DFT results

- In4AlSb5 (space group Imm2): PET-OMAD-S (machine-learned potential) shear modulus (Hill average) 20.86 GPa, Young's modulus (Hill average) 53.53 GPa